DFT results

Q: What does r2SCAN-L give for Na5AuCl4 [C2/m] (remark: doubtful)?
A: The mean electron mass is 0.59 electron masses.